{"compound": "B2BeC2", "space_group": "Pmmn", "method": "r2SCAN meta-GGA", "ΔEf [eV atom⁻¹]": -0.15}
{"compound": "AsLiMg (111)", "space_group": "F-43m", "method": "r2SCAN meta-GGA", "remark": "may be polar", "E_surf [J/m²]": 0.73}
{"compound": "CMn7", "space_group": "P-1", "method": "r2SCAN meta-GGA", "cell volume per atom [Å^3/atom]": 12.5}
{"compound": "Cu2O4SnZn", "space_group": "C2/c", "method": "r2SCAN+rVV10", "calculated bandgap [eV]": 0.80}
{"compound": "CFe3W (001)", "space_group": "P4/mmm", "method": "r2SCAN meta-GGA", "E_surf [J/m²]": 1.85}
{"compound": "B12H9Mg", "space_group": "C2/m", "method": "r2SCAN meta-GGA", "calculated bandgap [eV]": 4.76}
{"compound": "C18H16N4S2", "space_group": "P21/c", "method": "G0W0 with the Bethe-Salpeter equation (from r2SCAN)", "energy of the lowest-lying direct excitonic state at the G₀W₀+BSE level [eV]": 1.74, "calculated excitonic binding energy entering the optical bandgap [eV]": 0.50, "Eb (lowest singlet exciton, G0W0 QP levels) [eV]": 0.50}
{"compound": "CuLiO2", "space_group": "Fd-3m", "system": "start: HSE06", "method": "G₀W₀@HSE06", "G0W0 quasiparticle band gap with an HSE06 starting point [eV]": 2.68, "minimum direct quasiparticle gap within a single spin channel (G_0W_0, HSE06 starting point) [eV]": 3.05, "energy separation between spin-up and spin-down conduction band minima from one-shot GW on HSE06 [eV]": 4.14, "valence band edge spin splitting (HSE06+G0W0) [eV]": 0.05}